DFT results

Calculations on InGa2P3 (indium gallium phosphide) [Cc] with HSE06@PBE yield a calculated minimum direct band gap of 2.380 eV. With LDA, we obtain for GeTiO4 [Pmn21] a calculated minimum direct band gap of 1.626 eV. Calculations on ordered Ge0.5Si2.5N4 [Pm] (ε_biax = -3.6% in the (001) plane) with LAK yield a calculated minimum direct band gap of 4.971 eV. Calculations on a 2D slab of hafnia (biaxial strain ε∥ = -1.2%) with WC yield a calculated minimum direct band gap of 4.962 eV.